{"compound": "RuIrCu2Al2", "space_group": "Fmm2", "method": "vdW-DF", "density of states within about 0.2 eV of the Fermi level [states/eV per atom]": 0.507}
{"compound": "LaCoAl6", "space_group": "P4/mmm", "method": "HSE03", "density of states within about 0.2 eV of the Fermi level [states/eV per atom]": 0.372, "shear modulus (Hill average) [GPa]": 55.40, "Young's modulus (Hill average) [GPa]": 138.1, "elastic constant C11 [GPa]": 157.6, "elastic constant C12 [GPa]": 57.05, "elastic constant C13 [GPa]": 55.38}
{"compound": "Pt6SiSb", "space_group": "P4/mmm", "method": "BLYP", "density of states within about 0.2 eV of the Fermi level [states/eV per atom]": 0.692}
{"compound": "NiAs-type PtSn", "space_group": "P63/mmc", "method": "HSE06", "density of states within about 0.2 eV of the Fermi level [states/eV per atom]": 0.302, "mean Fermi velocity [10⁵ m/s]": 12.17}